Computed values

Calculations on Ag₄SbAs (space group P4mm) (+3% [100] uniaxial strain, lateral dimensions fixed) with DFT-PBEsol yield a D(E) averaged from about 0.2 eV below to about 0.2 eV above EF of 0.431 states/eV per atom. Calculations on WMoS₂Te₂ (space group P3m1) (-1.5% isotropic strain within the (0001) plane) with PBE+D3(BJ) yield a unit-cell parameter a of 3.270 angstrom, a unit cell dimension c of 13.03 angstrom, a theoretical density of 8.242 g/cm³, an average nearest-neighbour interatomic distance of 2.510 angstrom, a shortest Mo nearest-neighbour distance of 2.408 angstrom and a distance from molybdenum to the furthest atom in its first coordination sphere of 2.702 angstrom. With PET-OMAD-S+D3(BJ) (machine-learned potential), we obtain for InAlP₂ (space group P4̄m2) (under uniaxial strain of +0.5% in the [110] direction) (remark: without LO-TO splitting) a highest optical phonon frequency at Γ of 426 cm^-1. Calculations on vacancy-ordered double perovskite K2PtBr6 (space group Fm-3m) (-1.5% biaxial strain in the (001) plane) with DFT-PBEsol yield a strain energy of 1.330 meV/atom and a half-trace of the in-plane stress tensor (compression negative) of -0.504 GPa. With DFT (r2SCAN), we obtain for Li₆MnB₄O₁₀ (space group P1̄) a magnetic moment per atom of 0.2 Bohr magnetons per atom. Calculations on W9Zr (space group P-6m2) with PET-MAD-S 1.6 (machine-learned potential) yield a formation enthalpy of 0.6 eV atom⁻¹. With DFT-PBEsol, we obtain for monoclinic HfO2 (space group P21/c) (+2.4% biaxial strain in the (001) plane, other dimensions held) a strain energy of 20.83 meV/atom and a half-trace of the in-plane stress tensor (compression negative) of 12.05 GPa. With PET-MAD-S 1.6 (machine-learned potential), we obtain for Th₃Al₂ (space group P4/mbm) (-1.5% isotropic strain within the (001) plane) an average volume per atom of 28 Å3/atom. With DFT (LDA), we obtain for W₂Mo₂S₃Se₅ (space group P3m1) (-3% isotropic strain within the (0001) plane) an effective mass of electrons of 0.45 m₀. Calculations on TiTaAlC (space group P6̄m2) with MACE-MPA-0 (machine-learned potential) yield an average volume per atom of 14 Å3/atom. With DFT (LDA), we obtain for LaScB2O6 (space group R-3) (+1.5% uniaxial strain along [11-20]) (remark: doubtful) an effective mass of electrons of 2.83 m₀. With DFT-PBE, we obtain for Hf₃TiAl₂C₂ (space group P3̄m1) (P3̄m1-ordered, unlike-pair fraction 0%) (remark: doubtful: it includes the strain energy of another functional's geometry) an energy per atom referenced to the P3m1 atomic arrangement of 1.433 meV/atom. Calculations on MoTiC₂ (space group P6̄m2) with DFT-PBEsol yield a D(E) averaged from about 0.2 eV below to about 0.2 eV above EF of 0.397 states/eV per atom and a mean Fermi velocity ⟨vF⟩ of 5.739 10⁵ m/s. With DFT-PBEsol, we obtain for Ga4AlPAs4 (space group Cm) (+2.25% biaxial strain in the (001) plane, other dimensions held) an effective mass of electrons of 0.04 m₀. Calculations on SnWO₅ (space group Pm) (under 10 GPa pressure) with DFT-PBE (remark: doubtful) yield a shortest O nearest-neighbour distance of 1.791 angstrom. With hybrid DFT (HSE06), we obtain for ScInGa₂O₆ (space group P3̄m1) (-2% isotropic strain within the (101̄0) plane) a calculated band gap of 3.9 eV.